Computed values

tetragonal ordered AcHg0.5Cd0.5Ga3 (P-4m2) by DFT-PBEsol -> computed band gap 0.00 eV
SrZnSi (P63/mmc) by r2SCAN, from the Fermi surface -> average plasma frequency 1.75 eV